A substitutional Hg impurity at the Al site in wurtzite AlN (charge +1, spin 1, about Cs symmetry, nucleus: Al with 4 N at 1.88 to 1.90 Å, 1.9 Å from the atom with the most spin) was studied in r²SCAN on HSE06 geometries, where its quadrupole coupling eQVzz/h of ²⁷Al equals 4.06 MHz and its net spin on the atom (in its Voronoi cell) equals -0.001 electrons.